First-principles data

The reaction N-H* + N-AlMe(OiPr)* → (N)2Al(OiPr)* + CH4 (later ligand exchange; following N-H* + AlMe2(OiPr) → N-AlMe(OiPr)* + CH4; the grafted Al is bonded to one N and two NH2 of the surface) on β-Si3N4(0001) with 6.0 NH2 and 6.0 NH per nm² (1.50 nm² cell) was studied in rev-vdW-DF2//r²SCAN+rVV10 (remark: r2SCAN+rVV10 missed its lab check on barriers; a higher saddle may lie on the way; other bonds change too), where its activation energy equals 0.99 eV and its activation barrier for the reverse reaction, starting from the adsorbed products equals 1.25 eV.
Within HSE06-D3(BJ)//r²SCAN+rVV10, the reaction Ge-H* + ZrCp(NMe2)3 → Ge-NMe2* + ZrH(C5H5)(NMe2)2 (ligand's swap with surface hydrogen) on Ge(100)-(2×1), with one H on each dimer atom (1.28 nm² cell) (remark: not checked against measurements; a lower path may exist) is found to have a surface reaction barrier from the adsorbed reactant, E_act of 0.96 eV, an ETS relative to separated reactants of 0.13 eV, an Ea,rev (from adsorbed products) of 0.11 eV and an overall kinetic barrier for reaction and desorption (largest cumulative climb between any state and a later one) of 1.49 eV.
Within r²SCAN+rVV10, the reaction O-Mn(C5H5)* + H2 → O-MnH* + CpH (co-reactant's ligand exchange; following O-H* + MnCp2 → O-Mn(C5H5)* + CpH; the grafted Mn is bonded to one O and one OH of the surface) on α-cristobalite SiO2(101) terminated by 4.9 non-geminal single silanol groups per nm² (1.63 nm² cell) (remark: this method missed its lab check on barriers; a lower path may exist; a second program differs on some of this step's energies; the reference surface isn't in its lowest form; the reference surface relaxed to a lower form) is found to have a surface reaction barrier from the adsorbed reactant, E_act of 1.09 eV, an ETS relative to separated reactants of 1.02 eV, an Ea,rev (from adsorbed products) of 0.60 eV and an overall kinetic barrier for reaction and desorption (largest cumulative climb between any state and a later one) of 1.27 eV.
Within r²SCAN+rVV10, the etch step (*Si)(*SiH)2Si• + CF4(g) → (*Si)(*SiH)2SiF + CF3(g) (the dangling bond taking F from CF4) on H/Si(110) at a coverage of one H on every top-layer Si atom (1.25 nm² cell) (remark: this method missed its lab check on barriers; semilocal DFT tends to lower or remove radicals' barriers) is found to have an E(TS) − E(adsorbed reactants) of 1.26 eV, a TS energy relative to isolated reactants of 1.12 eV, an Ea,rev (from adsorbed products) of 1.60 eV and an overall barrier height (greatest energy of any state above any preceding one, desorption steps included) of 1.26 eV.